crystal & case & functional & remark & result \\
\hline
monoclinic P21/c HfO2 with 6.25% cation-site Sr doping and 3.12% of O sites vacant for charge compensation & clamped to the polar phase's (001) plane at -2% biaxial strain, in its own lowest orientation, one quasi-random Hf30Sr2O62 cell & HSE06 on r2SCAN+rVV10 geometries & not checked against measurements & theoretical energy gap (counting any defect levels) 5.21 eV \\
CH2CCH2 surface species on a RuAl(100) slab with aluminum termination & - & RPBE//rev-vdW-DF2 & the same calculation in rev-vdW-DF2 missed its lab check & binding energy to the surface (negative if bound) -1.14 eV; E_form using CH4 gas and H2 gas as references 3.71 eV \\